We ran PBEsol on Fe$_{5}$Al$_{3}$ (space group Im-3m) and found that its a-axis lattice constant is 5.631 Å.
When NaIn$_{2}$BiI$_{6}$ (space group R3) is calculated with N12, the ε$_{∞}$ (isotropic average) is 5.096 and the zero-frequency electronic refractive index (directional average) is 2.257.
We ran AM05 on the neutral Cr self-interstitial in TaCr$_{3}$S$_{8}$ (space group R-3m) (24-site supercell, all Δμ = 0 relative to the elemental phases) (remark: doubtful: it includes the strain energy of another functional's geometry) and found that its formation energy is -1.15 eV.
When a substitutional Ag impurity at the Mg site (site 2 of 2) in Ba$_{5}$CaMg$_{4}$ (space group P4/mmm) (on 1 of 16 sublattice sites) is calculated with PBEsol, the average DOS within approximately ±0.4 eV of the Fermi level is 1.080 states/eV per atom.